Simulation summary

- alpha-Al2O3 (R-3c), Li on Al's site, net spin 1 μB at charge -1 and 0 μB at charge -2: DD-r2SCAN mass-weighted atomic displacement between the relaxed -1 and -2 charge states 1.64 amu^½ Å, peak atomic displacement for the -1/-2 charge-state pair 0.18 Å